When layered hexagonal (held flat) GaN with Si on 12.5% of the cation sites and compensating vacancies on 4.17% of the cation sites (stress-free, one quasi-random Ga40Si6N48 cell) is calculated with HSE06 on r2SCAN+rVV10 geometries (remark: this method missed its lab check), the theoretical band gap (counting any defect levels) is 2.86 eV.
When P21/c ZrO2 with 6.25% of the cations replaced by Ba, charge-balanced by O vacancies at 3.12% site concentration (stress-free, Zr30Ba2O62 SQS supercell, one configuration) is calculated with HSE06 on r2SCAN+rVV10 geometries (remark: not checked against measurements), the theoretical band gap (counting any defect levels) is 5.29 eV.
We ran HSE06 on r2SCAN+rVV10 geometries on vacancy-compensated antipolar Pbca-Hf0.5Zr0.5O2 (3.12 cation% Al, 3.12 cation% Y, 1.56% of O sites vacant) (stress-free, Hf15Zr15AlYO63 SQS supercell, one configuration) (remark: not checked against measurements) and found that its theoretical band gap (counting any defect levels) is 5.44 eV.
We ran LDA on rutile TiO2 with 1 Ti replaced by Ce in a supercell of 8 formula units (P1, fully optimized at zero pressure) (remark: not checked against measurements) and found that its theoretical band gap is 1.84 eV.
When TiO2 (anatase, 12 f.u.) with 4 of the Ti sites occupied by Al and 2 of the O sites vacant (lowest-energy configuration in the search, zero-stress geometry, symmetry C2/c) is calculated with PBEsol (remark: not checked against measurements), the theoretical band gap is 3.15 eV.
When monoclinic P21/c HfO2 with 6.25% Al substitution on the cation sublattice and, on the O sublattice, 1.56% charge-compensating plus 1.56% uncompensated vacancies (stress-free, Hf30Al2O62 SQS supercell, one configuration) is calculated with r2SCAN+rVV10 (remark: not checked against measurements), the theoretical band gap (counting any defect levels) is 2.32 eV.
When calcium and silicon co-doped zinc blende AlN, 25 at.% Ca and 25 at.% Si on the cation sublattice (stress-free, Al24Ca12Si12N48 SQS supercell, one configuration) is calculated with HSE06 on r2SCAN+rVV10 geometries (remark: this method missed its lab check), the theoretical band gap (counting any defect levels) is 2.90 eV.
When Ge-doped wurtzite AlN with Ge on 12.5% of cation sites and charge-compensating vacancies on 4.17% of cation sites (unstressed, one Al40Ge6N48 SQS, uniform polarity inversion across the flat-layer hexagonal state) is calculated with HSE06 on r2SCAN+rVV10 geometries, the theoretical band gap (at the transition state) is 3.82 eV.
We ran LDA on wz-Al0.75Sc0.25N with a cation-site La concentration of 16.7% ((0001) film, -2% epitaxial strain, one Al28Sc12La8N48 SQS supercell) (remark: the same calculation in HSE06 missed its lab check) and found that its theoretical band gap (counting any defect levels) is 2.11 eV.
When orthorhombic praseodymium scandium oxide is calculated with DD-PBE0 on r2SCAN+rVV10 geometries (remark: 4f levels left out), the theoretical band gap is 6.34 eV. Measurements on PrScO3 (Pnma) find a band gap of 4.74 eV.
When layered hexagonal (held flat) AlN with Nd on 33.3% of the cation sites (stress-free, one quasi-random Al32Nd16N48 cell) is calculated with HSE06 on r2SCAN+rVV10 geometries (remark: this method missed its lab check; 4f levels left out), the theoretical band gap (counting any defect levels) is 2.20 eV.
We ran PBEsol on P21/c ZrO2 with 3.12% of the cations replaced by Ba, charge-balanced by O vacancies at 1.56% site concentration (epitaxially strained to the (111) plane of the polar phase at +2% biaxial strain, in its own lowest-energy orientation, single Zr31BaO63 SQS) (remark: not checked against measurements) and found that its theoretical band gap (counting any defect levels) is 3.70 eV.
We ran HSE06 on t-phase Hf0.5Zr0.5O2 (P42/nmc) with 18.8% In (cation-site basis) and 4.69% compensating O vacancies (O-site basis) (stress-free, Hf13Zr13In6O61 SQS supercell, one configuration) (remark: not checked against measurements; the tetragonal cell is distorted, and is tetragonal only on average; nearer to cubic than to tetragonal) and found that its theoretical band gap (counting any defect levels) is 4.73 eV.
We ran HSE06 on r2SCAN+rVV10 geometries on P21/c Hf0.5Zr0.5O2 with 6.25% of the cations replaced by Al, charge-balanced by O vacancies at 1.56% site concentration (epitaxially strained to the (111) plane of the polar phase at -1% biaxial strain, in its own lowest-energy orientation, single Hf15Zr15Al2O63 SQS) (remark: not checked against measurements; the monoclinic phase is strongly distorted) and found that its theoretical band gap (counting any defect levels) is 5.78 eV.
We ran r2SCAN+rVV10 on layered hexagonal Al0.75Sc0.25N doped with 12.5 cat% La, held flat (stress-free, Al30Sc12La6N48 SQS supercell, one configuration) (remark: the same calculation in HSE06 missed its lab check) and found that its theoretical band gap (counting any defect levels) is 1.92 eV.
We ran PBEsol on tetragonal ZrO2:Ge (P42/nmc, Ge at 3.12% of cations) (stress-free, Zr31GeO64 SQS supercell, one configuration) (remark: not checked against measurements) and found that its theoretical band gap (counting any defect levels) is 4.01 eV.